Computed values

According to harmonic transition-state theory on r2SCAN+rVV10//rev-vdW-DF2, CH3C(C)CH3* → CH3C(C)CH2* + H* on the Si-terminated Mo5Si3(110) surface (remark: the same calculation in rev-vdW-DF2 missed its lab check on barriers) has a log10 of the forward rate constant in s⁻¹ (200 °C) of 2.3, a log10 of the forward rate constant in s⁻¹ (300 °C) of 4.3, a log10 of the forward rate constant in s⁻¹ (400 °C) of 5.6 and a log10 of the backward rate constant in s⁻¹ (300 °C, per site at unit coverages) of 3.6. At the harmonic transition-state theory on r2SCAN+rVV10//rev-vdW-DF2 level, dissociation of adsorbed SiH4 into SiH3* and H* on Si-terminated t-MoSi2(112) (tetragonal) (remark: the same calculation in rev-vdW-DF2 missed its lab check on barriers) shows a log10 of the forward rate constant in s⁻¹ (200 °C) of 7.2, a log10 of the forward rate constant in s⁻¹ (300 °C) of 7.8, a log10 of the forward rate constant in s⁻¹ (400 °C) of 8.3, a log10 of the backward rate constant in s⁻¹ (300 °C, per site at unit coverages) of -1.9 and a log10 of the reaction probability per collision from the gas (300 °C) of -3.9. According to harmonic transition-state theory on optB88-vdW//rev-vdW-DF2, the loss of one H atom from adsorbed CH3N(C)CH3 to the Co(0001) surface, leaving CH3N(C)CH2* and H* (remark: the same calculation in rev-vdW-DF2 missed its lab check on barriers) has a log10 of the forward rate constant in s⁻¹ (200 °C) of -0.6, a log10 of the forward rate constant in s⁻¹ (300 °C) of 1.6, a log10 of the forward rate constant in s⁻¹ (400 °C) of 3.1 and a log10 of the backward rate constant in s⁻¹ (300 °C, per site at unit coverages) of 6.8. At the harmonic transition-state theory on rev-vdW-DF2 level, the elementary step N2* → 2 N* on Al3Sc(111) with mixed Al/Sc termination (remark: this method missed its lab check on barriers) shows a log10 of the forward rate constant in s⁻¹ (200 °C) of 10.3, a log10 of the forward rate constant in s⁻¹ (300 °C) of 10.8, a log10 of the forward rate constant in s⁻¹ (400 °C) of 11.2, a log10 of the backward rate constant in s⁻¹ (300 °C, per site at unit coverages) of -2.5 and a log10 of the reaction probability per collision from the gas (300 °C) of 0.0. According to harmonic transition-state theory on RPBE//rev-vdW-DF2, the reaction N2H4* → NH2NH* + H* on Ru(0001) precovered with 5.9 NH per nm² (1.02 nm² cell) has a log10 of the forward rate constant in s⁻¹ (200 °C) of 7.0, a log10 of the forward rate constant in s⁻¹ (300 °C) of 8.1, a log10 of the forward rate constant in s⁻¹ (400 °C) of 8.8 and a log10 of the backward rate constant in s⁻¹ (300 °C, per site at unit coverages) of 4.0. According to harmonic transition-state theory on RPBE//rev-vdW-DF2, the reaction SiH* → H* + Si* on Mo(110) precovered with 6.2 Br per nm² (1.12 nm² cell) has a log10 of the forward rate constant in s⁻¹ (200 °C) of 7.9, a log10 of the forward rate constant in s⁻¹ (300 °C) of 8.9, a log10 of the forward rate constant in s⁻¹ (400 °C) of 9.6 and a log10 of the backward rate constant in s⁻¹ (300 °C, per site at unit coverages) of 8.8. At the harmonic transition-state theory on r2SCAN+rVV10//rev-vdW-DF2 level, the reaction N2* → 2 N* on Si/Ti-terminated C54-TiSi2(131) (axes a < b < c) (remark: the same calculation in rev-vdW-DF2 missed its lab check on barriers) shows a log10 of the forward rate constant in s⁻¹ (200 °C) of 6.3, a log10 of the forward rate constant in s⁻¹ (300 °C) of 7.4, a log10 of the forward rate constant in s⁻¹ (400 °C) of 8.2, a log10 of the backward rate constant in s⁻¹ (300 °C, per site at unit coverages) of -15.8 and a log10 of the reaction probability per collision from the gas (300 °C) of -2.3. At the harmonic transition-state theory on RPBE//rev-vdW-DF2 level, the reaction Al(C2H5)(acac)* → Al(C2H5)* + acac* on Al-terminated RuAl(100) (acac: acetylacetonate) (remark: only an estimate, as no saddle converged) shows a log10 of the forward rate constant in s⁻¹ (200 °C) of -3.2, a log10 of the forward rate constant in s⁻¹ (300 °C) of -0.1, a log10 of the forward rate constant in s⁻¹ (400 °C) of 2.1 and a log10 of the backward rate constant in s⁻¹ (300 °C, per site at unit coverages) of 13.1. At the harmonic transition-state theory on r2SCAN+rVV10//rev-vdW-DF2 level, the reaction CHCH(O)CHC* + O* → CCHCH(C)O* + OH* on the Ir(111) surface (remark: the same calculation in rev-vdW-DF2 missed its lab check on barriers; a much lower path may exist) shows a log10 of the forward rate constant in s⁻¹ (200 °C, per site at unit coverages) of -3.2, a log10 of the forward rate constant in s⁻¹ (300 °C, per site at unit coverages) of -0.3, a log10 of the forward rate constant in s⁻¹ (400 °C, per site at unit coverages) of 1.8 and a log10 of the backward rate constant in s⁻¹ (300 °C, per site at unit coverages) of 1.2. At the harmonic transition-state theory on r2SCAN+rVV10//rev-vdW-DF2 level, the surface reaction Al(C2H5)3I_ads → Al(C2H5)2I_ads + C2H5_ads at the Al-terminated (001) surface of θ-CuAl2 (remark: the same calculation in rev-vdW-DF2 missed its lab check on barriers; the saddle is mainly another motion than the bond's breaking) shows a log10 of the forward rate constant in s⁻¹ (200 °C) of 7.2, a log10 of the forward rate constant in s⁻¹ (300 °C) of 8.1, a log10 of the forward rate constant in s⁻¹ (400 °C) of 8.7 and a log10 of the backward rate constant in s⁻¹ (300 °C, per site at unit coverages) of 3.4. According to harmonic transition-state theory on RPBE//rev-vdW-DF2, SiH2N(CH3)2* → SiHN(CH3)2* + H* on the Si-terminated Mo3Si(110) surface has a log10 of the forward rate constant in s⁻¹ (200 °C) of 8.2, a log10 of the forward rate constant in s⁻¹ (300 °C) of 9.1 and a log10 of the forward rate constant in s⁻¹ (400 °C) of 9.7. According to harmonic transition-state theory on rev-vdW-DF2, the elementary step CH3N(CH2)CH2CH2N(CH3)CH3* → CH3N(CH2)CH2CHN(CH3)CH3* + H* at the Co/Si-terminated (100) surface of CoSi (remark: this method missed its lab check on barriers) has a log10 of the forward rate constant in s⁻¹ (200 °C) of 5.2, a log10 of the forward rate constant in s⁻¹ (300 °C) of 7.0, a log10 of the forward rate constant in s⁻¹ (400 °C) of 8.2 and a log10 of the backward rate constant in s⁻¹ (300 °C, per site at unit coverages) of 7.0. According to harmonic transition-state theory on optB88-vdW//rev-vdW-DF2, N(CH3)2 ligand loss, Al(N(CH3)2)Cl2* → AlCl2* + N(CH3)2*, on the Al/Ni-terminated (110) face of NiAl (remark: the same calculation in rev-vdW-DF2 missed its lab check on barriers) has a log10 of the forward rate constant in s⁻¹ (200 °C) of 3.9, a log10 of the forward rate constant in s⁻¹ (300 °C) of 5.7, a log10 of the forward rate constant in s⁻¹ (400 °C) of 6.9, a log10 of the backward rate constant in s⁻¹ (300 °C, per site at unit coverages) of 11.9 and a log10 of the reaction probability per collision from the gas (300 °C) of 0.0. According to harmonic transition-state theory on r2SCAN+rVV10//rev-vdW-DF2, Al(C2H5)3F* → Al(C2H5)3* + F* on the Al-terminated Al3Ta(110) surface (remark: the same calculation in rev-vdW-DF2 missed its lab check on barriers; only an estimate, as no saddle converged) has a log10 of the forward rate constant in s⁻¹ (200 °C) of 2.3, a log10 of the forward rate constant in s⁻¹ (300 °C) of 4.2, a log10 of the forward rate constant in s⁻¹ (400 °C) of 5.6 and a log10 of the backward rate constant in s⁻¹ (300 °C, per site at unit coverages) of 5.3. At the harmonic transition-state theory on rev-vdW-DF2 level, cyclo[CCHCH(O)CHCHCH]_ad + O_ad → cyclo[CCCH(O)CHCHCH]_ad + OH_ad on the (211) surface of Rh (remark: this method missed its lab check on barriers) shows a log10 of the forward rate constant in s⁻¹ (200 °C, per site at unit coverages) of 1.2, a log10 of the forward rate constant in s⁻¹ (300 °C, per site at unit coverages) of 3.3, a log10 of the forward rate constant in s⁻¹ (400 °C, per site at unit coverages) of 4.7 and a log10 of the backward rate constant in s⁻¹ (300 °C, per site at unit coverages) of -1.3. According to harmonic transition-state theory on rev-vdW-DF2, the reaction CH3N(CH3)CHCH(CH3)O* → CH3CHCHN(CH3)CH3* + O* on Ni/Si-terminated NiSi(111) (remark: this method missed its lab check on barriers) has a log10 of the forward rate constant in s⁻¹ (200 °C) of 3.5, a log10 of the forward rate constant in s⁻¹ (300 °C) of 5.2, a log10 of the forward rate constant in s⁻¹ (400 °C) of 6.5 and a log10 of the backward rate constant in s⁻¹ (300 °C, per site at unit coverages) of -4.1. According to harmonic transition-state theory on r2SCAN+rVV10//rev-vdW-DF2, the step AlI3(ad) + [Co(tmeda)Cl2](ad) → AlClI3(ad) + [Co(tmeda)Cl](ad) at the Al/Co-terminated (110) face of CoAl (tmeda: tetramethylethylenediamine) (remark: the same calculation in rev-vdW-DF2 missed its lab check on barriers; the energy of spin polarization is rev-vdW-DF2's; an adsorbate has partly split; may be too high, as its change with spin is borrowed; only an estimate, as no saddle converged; the slab's lower magnetic state isn't used; further bonds break past the saddle) has a log10 of the forward rate constant in s⁻¹ (200 °C, per site at unit coverages) of 10.2, a log10 of the forward rate constant in s⁻¹ (300 °C, per site at unit coverages) of 10.7 and a log10 of the forward rate constant in s⁻¹ (400 °C, per site at unit coverages) of 11.0. At the harmonic transition-state theory on r2SCAN+rVV10//rev-vdW-DF2 level, the reaction NCHO* + O* → NCO* + OH* on the Cu(111) surface (remark: the same calculation in rev-vdW-DF2 missed its lab check on barriers) shows a log10 of the forward rate constant in s⁻¹ (200 °C, per site at unit coverages) of 0.2, a log10 of the forward rate constant in s⁻¹ (300 °C, per site at unit coverages) of 2.5, a log10 of the forward rate constant in s⁻¹ (400 °C, per site at unit coverages) of 4.2 and a log10 of the backward rate constant in s⁻¹ (300 °C, per site at unit coverages) of -7.8. At the harmonic transition-state theory on optB88-vdW//rev-vdW-DF2 level, the reaction CN* → C* + N* on Al/Ir-terminated IrAl(110) (remark: the same calculation in rev-vdW-DF2 missed its lab check on barriers) shows a log10 of the forward rate constant in s⁻¹ (200 °C) of -13.7, a log10 of the forward rate constant in s⁻¹ (300 °C) of -9.2, a log10 of the forward rate constant in s⁻¹ (400 °C) of -5.9 and a log10 of the backward rate constant in s⁻¹ (300 °C, per site at unit coverages) of 1.2. According to harmonic transition-state theory on optB88-vdW//rev-vdW-DF2, the reaction Ir(cyclo[CCHCHCHCH])* → Ir* + cyclo[CCHCHCHCH]* on Si-terminated IrSi(011) (axes b < a < c) (remark: the same calculation in rev-vdW-DF2 missed its lab check on barriers; the saddle has no imaginary mode on a rigid slab) has a log10 of the forward rate constant in s⁻¹ (200 °C) of -2.4, a log10 of the forward rate constant in s⁻¹ (300 °C) of 0.3, a log10 of the forward rate constant in s⁻¹ (400 °C) of 2.1 and a log10 of the backward rate constant in s⁻¹ (300 °C, per site at unit coverages) of 9.5. According to harmonic transition-state theory on rev-vdW-DF2, the reaction CH3N(C)CH2C(CH2)O* + O* → CH3N(C)CH2C(CH)O* + OH* on the Ni(111) surface (remark: this method missed its lab check on barriers) has a log10 of the forward rate constant in s⁻¹ (200 °C, per site at unit coverages) of 1.6, a log10 of the forward rate constant in s⁻¹ (300 °C, per site at unit coverages) of 3.6, a log10 of the forward rate constant in s⁻¹ (400 °C, per site at unit coverages) of 5.0 and a log10 of the backward rate constant in s⁻¹ (300 °C, per site at unit coverages) of 5.5. According to harmonic transition-state theory on RPBE//rev-vdW-DF2, the fragmentation of surface-bound Ti(N(CH3)2) into adsorbed atomic titanium and adsorbed N(CH3)2 on the aluminum-terminated Al3Ti(110) facet (remark: the program warned about an electronic state) has a log10 of the forward rate constant in s⁻¹ (200 °C) of 3.7, a log10 of the forward rate constant in s⁻¹ (300 °C) of 5.2, a log10 of the forward rate constant in s⁻¹ (400 °C) of 6.4 and a log10 of the backward rate constant in s⁻¹ (300 °C, per site at unit coverages) of 9.3. At the harmonic transition-state theory on optB88-vdW//rev-vdW-DF2 level, W(OH)F4* + H* → WF4* + H2O* on Si-terminated tetragonal WSi2(112) (remark: the same calculation in rev-vdW-DF2 missed its lab check on barriers; only an estimate, as no saddle converged) shows a log10 of the forward rate constant in s⁻¹ (200 °C, per site at unit coverages) of -9.2, a log10 of the forward rate constant in s⁻¹ (300 °C, per site at unit coverages) of -4.9, a log10 of the forward rate constant in s⁻¹ (400 °C, per site at unit coverages) of -1.9 and a log10 of the backward rate constant in s⁻¹ (300 °C, per site at unit coverages) of 6.0. According to harmonic transition-state theory on rev-vdW-DF2, the elementary step AlH(CH3)Cl* → AlH(CH3)* + Cl* at the Al/Rh-terminated (110) surface of RhAl (remark: this method missed its lab check on barriers) has a log10 of the forward rate constant in s⁻¹ (200 °C) of 11.7, a log10 of the forward rate constant in s⁻¹ (300 °C) of 11.9, a log10 of the forward rate constant in s⁻¹ (400 °C) of 12.1 and a log10 of the reaction probability per collision from the gas (300 °C) of 0.0. According to harmonic transition-state theory on RPBE//rev-vdW-DF2, the reaction CH3CHCH2* → CH3CHCH* + H* on N-terminated ε-TaN(10-11) has a log10 of the forward rate constant in s⁻¹ (200 °C) of 9.0, a log10 of the forward rate constant in s⁻¹ (300 °C) of 9.8, a log10 of the forward rate constant in s⁻¹ (400 °C) of 10.4, a log10 of the backward rate constant in s⁻¹ (300 °C, per site at unit coverages) of 5.9 and a log10 of the reaction probability per collision from the gas (300 °C) of -0.4. According to harmonic transition-state theory on RPBE//rev-vdW-DF2, RuF5* + SiI3* → RuF4* + SiFI3* on Ru/Si-terminated RuSi(110) (CsCl-type) (remark: only an estimate, as no saddle converged; further bonds break past the saddle) has a log10 of the forward rate constant in s⁻¹ (200 °C, per site at unit coverages) of -1.0, a log10 of the forward rate constant in s⁻¹ (300 °C, per site at unit coverages) of 1.0, a log10 of the forward rate constant in s⁻¹ (400 °C, per site at unit coverages) of 2.3 and a log10 of the backward rate constant in s⁻¹ (300 °C, per site at unit coverages) of 8.6. At the harmonic transition-state theory on optB88-vdW//rev-vdW-DF2 level, the reaction SiH3N(CH3)2* → SiH2N(CH3)2* + H* on Si-terminated ZrSi2(021) (axes c < a < b) (remark: the same calculation in rev-vdW-DF2 missed its lab check on barriers; DFT didn't follow the whole path) shows a log10 of the forward rate constant in s⁻¹ (200 °C) of 10.7, a log10 of the forward rate constant in s⁻¹ (300 °C) of 11.2, a log10 of the forward rate constant in s⁻¹ (400 °C) of 11.5, a log10 of the backward rate constant in s⁻¹ (300 °C, per site at unit coverages) of 1.8 and a log10 of the reaction probability per collision from the gas (300 °C) of 0.0.